Simulation summary

According to PBEsol (partly with r²SCAN force constants) + T-matrix and Boltzmann transport, a magnesium-on-gallium substitution in indium gallium zinc oxide in R3m, rhombohedral (ordered cell, q = -1, no phonon-electron scattering, isotropic average) (remark: the same calculation in r2SCAN missed its lab check on dopants that give free carriers; the defect's scattering is probably a little low; the real, disordered material conducts heat much less well) has a defect concentration for a 10% reduction in lattice thermal conductivity at room temperature of 3e+20 per cm³.
According to r²SCAN + T-matrix and Boltzmann transport, a niobium-on-germanium substitution in zinc blende GeSi (ordered structure, charge state -1, 2 unpaired electrons, free-carrier scattering neglected) (remark: this method missed its lab check on dopants that give free carriers; leaves out scattering by the defect's spin or reorientation; the real, disordered material conducts heat much less well) has a defect concentration for a 10% reduction in lattice thermal conductivity at room temperature of 3.2e+18 per cm³ and a defect concentration for a 50% reduction in lattice thermal conductivity at room temperature of 5e+19 per cm³.
At the PBEsol (partly with r²SCAN force constants) + T-matrix and Boltzmann transport level, H on O's site in wurtzite BeO in P63mc (charge +1, no free-carrier scattering, averaged over directions) (remark: the same calculation in r2SCAN missed its lab check on dopants that give free carriers; the defect's scattering is probably a little low) shows a defect concentration for a 10% reduction in lattice thermal conductivity at room temperature of 1.1e+19 per cm³ and a defect concentration for a 50% reduction in lattice thermal conductivity at room temperature of 1.3e+20 per cm³.
At the r²SCAN + T-matrix and Boltzmann transport level, Sb on Al's site in α-Al2O3 in R-3c (neutral, averaged over directions) (remark: this method missed its lab check; may not be converged in the phonon mesh) shows a defect concentration for a 10% reduction in lattice thermal conductivity at room temperature of 1.5e+19 per cm³ and a defect concentration for a 50% reduction in lattice thermal conductivity at room temperature of 2.8e+20 per cm³.